Calculated properties

r²SCAN gives Na2MnSiSe4 (I-4) a theoretical minimum vertical gap between the valence and conduction bands of 2.29 eV.
HSEsol gives La2BrCl2 (#164) a theoretical minimum vertical gap between the valence and conduction bands of 1.12 eV, a volumetric mass density of 4.29 g cm⁻³ and a decomposition energy (negative if stable) of 80 meV/atom.